Task: estimate the r2SCAN result for chromium monoboride in contact with AlGaAs$_2$(110).
Answer: interfacial energy γ 2.08 J/m^2

Task: estimate the r2SCAN result for Sc$_5$Sn$_3$ in contact with silicon(001).
Answer: interfacial energy γ 0.37 J/m^2

Task: estimate the r2SCAN result for HfGe in contact with AlGaAs$_2$(110).
Answer: interfacial energy γ 0.32 J/m^2

Q: What does r2SCAN give for LaRu$_2$ in contact with indium phosphide (110)?
A: The interfacial energy γ is -1.64 J/m^2.

Q: What does r2SCAN give for NbGa3 on GaN(000-1)?
A: The interfacial energy γ is 1.26 J/m^2.

Task: estimate the r2SCAN result for RhPb in contact with 3C-SiC(001).
Answer: interfacial energy γ 0.99 J/m^2

Task: estimate the r2SCAN result for YAu in contact with germanium(001).
Answer: interfacial energy γ -0.22 J/m^2

Q: What does r2SCAN give for Sc3RuC4 on ZnO(10-10)?
A: The interfacial energy γ is -0.77 J/m^2.

Q: What does r2SCAN give for dimolybdenum boride in contact with 4H-SiC(0001)?
A: The interfacial energy γ is 2.49 J/m^2.

Task: estimate the r2SCAN result for Ti3Pd5 on CdZnTe2(110).
Answer: interfacial energy γ 0.43 J/m^2

Q: What does r2SCAN give for calcium monosilicide in contact with H-terminated diamond(110)?
A: The interfacial energy γ is -0.24 J/m^2.

Task: estimate the r2SCAN result for Ca$_2$In in contact with indium phosphide (001).
Answer: interfacial energy γ -1.12 J/m^2

Task: estimate the r2SCAN result for nickel disilicide in contact with zinc oxide (10$\bar{1}$0).
Answer: interfacial energy γ 0.90 J/m^2

Task: estimate the r2SCAN result for Sn4As3 on α-Ga2O3(0001).
Answer: interfacial energy γ 1.21 J/m^2

Task: estimate the r2SCAN result for erbium in contact with gallium phosphide (110).
Answer: interfacial energy γ -2.22 J/m^2

Q: What does r2SCAN give for trivanadium silicide in contact with silicon(001), with Er segregation?
A: The interfacial energy γ is 0.75 J/m^2.

Task: estimate the r2SCAN result for YIr in contact with SiGe(001).
Answer: interfacial energy γ 0.44 J/m^2

Task: estimate the r2SCAN result for YGa$_6$ in contact with germanium(001).
Answer: interfacial energy γ 0.28 J/m^2

Q: What does r2SCAN give for Pt$_3$Pb in contact with 6H-SiC(0001)?
A: The interfacial energy γ is -0.08 J/m^2.

Task: estimate the r2SCAN result for ZrOs$_2$ in contact with gallium nitride (000$\bar{1}$).
Answer: interfacial energy γ -0.62 J/m^2

Q: What does r2SCAN give for erbium monosilicide in contact with aluminum nitride (10$\bar{1}$0)?
A: The interfacial energy γ is 1.28 J/m^2.

Q: What does r2SCAN give for platinum silicide in contact with zinc selenide (110)?
A: The interfacial energy γ is 1.10 J/m^2.

Q: What does r2SCAN give for BeCu in contact with 6H-SiC(0001)?
A: The interfacial energy γ is 2.05 J/m^2.

Task: estimate the r2SCAN result for Pt$_3$Si in contact with 4H-SiC(0001).
Answer: interfacial energy γ 0.38 J/m^2

Q: What does r2SCAN give for palladium in contact with zinc telluride (110)?
A: The interfacial energy γ is -0.06 J/m^2.

Q: What does r2SCAN give for YGa6 on diamond(001)?
A: The interfacial energy γ is 3.68 J/m^2.

Task: estimate the r2SCAN result for LuB2 on c-BN(110).
Answer: interfacial energy γ 4.40 J/m^2

Task: estimate the r2SCAN result for RhSb in contact with zinc oxide (000$\bar{1}$).
Answer: interfacial energy γ 1.37 J/m^2

Q: What does r2SCAN give for Mg2Au on SiGe(110)?
A: The interfacial energy γ is 0.77 J/m^2.

Task: estimate the r2SCAN result for tantalum diboride in contact with SiGe(001).
Answer: interfacial energy γ 1.32 J/m^2

Task: estimate the r2SCAN result for Mo2S3 on 3C-SiC(110).
Answer: interfacial energy γ 1.76 J/m^2

Q: What does r2SCAN give for Mo$_3$S$_4$ in contact with β-Ga$_2$O$_3$($\bar{2}$01)?
A: The interfacial energy γ is 1.64 J/m^2.